DFT results

DFT (r2SCAN) predicts that MgAs2O5 (P-1, triclinic) (remark: with most of the surface rearranged) has a Wulff area ratio A_{hkl}/A_total for the dominant form of 38 %, an elongation of the equilibrium morphology of 1.2, an equilibrium crystal shape (ECS) sphericity Ψ of 0.84 and a formation energy of a 5 nm nanoparticle of -1.726 eV per atom.
r2SCAN+rVV10 predicts that Rb2PbSe3 (C2/m, monoclinic) has a formation energy of -0.89 eV per atom.
r2SCAN+rVV10 gives MgHg3Se4 (P-43m) a K_0 of 52 GPa.
DFT (r2SCAN) gives Ti3C2Bi2 (R-3m, rhombohedral) a magnetic moment per atom of 0.00 Bohr magnetons per atom.
DFT (PBEsol) gives Bi2Zr6O15 (P-1) an elastic shear modulus of 61 GPa and an E-modulus of 155 GPa.
r2SCANh gives α-PbO2-type MnF2 a calculated bandgap energy of 4.27 eV. As measured, MnF2 (rutile, P42/mnm) has a band gap of 9.0 eV.
DFT (PBEsol) gives the (105) facet of Zr2N (I41/amd, tetragonal) an E_surf of 2.34 J m-2.
the study of doping limits (r2SCAN, against HSE06's band edges) predicts that K5Au3Hf4O12 (P-62m, hexagonal) has a depth of the n-type pinning level below the bottom of the conduction band of 2.81 eV.
DFT (r2SCAN) gives KZnAs (P63/mmc, hexagonal) a formation energy of -0.61 eV per atom.
DFT (r2SCAN) predicts that the (121) facet of Ir4Zn (I4/m, tetragonal) has an electron work function of 5.26 eV.
DFT (r2SCAN) predicts that RhAs (Pnma) has a formation energy of -0.52 eV per atom.
DFT (r2SCAN) predicts that TlV5S10 (Cm, monoclinic) has a ρ of 3.52 g/cm3, a decomposition energy (negative if stable) of 21 meV atom⁻¹ and a cohesive energy E_c of 4.45 eV per atom.